amorphous Al2O3 surface with F at an areal density of 7.2 atoms/nm², surface Al atom (bonded to F and 4 O, and to P of the adsorbate; 1.8 Å below the adsorbate-free surface's top heavy atom) beside intact adsorbed PH3, at a coverage of 0.90/nm² by HSE06 ΔSCF on r2SCAN+rVV10 geometries (remark: its lab check passed, but had no case like this; one small patch, and a learned potential made the glass; the surface is metastable, as it has a lower form; its calibration, in a metal, may not carry over) → EB(Al 2p3/2) (adsorbate-free surface E_vac = 0, calibrated to one experimental line) 81.71 eV